Computed values

Formula  System  Theory  Remark  Infrared intensity (per cell, field normal to the surface) [km/mol]
low-cristobalite SiO₂(101) (single-silanol coverage: 4.9 nm⁻²)  band of the bend of OH bonded to Hf and Si (the lower in wavenumber of 2 such; one mode per cell) at the reacting site before the step Hf-O-H* + ZnEt2 → Hf-O-ZnEt* + C2H6 (earlier: HfCl4 binds at O-H and loses Cl as HCl, then H2O replaces the grafted group's Cl with OH, releasing HCl (three times)), 1.6 nm² supercell  r²SCAN+rVV10  not checked against measurements; less sure, as it couples to atoms that were held  16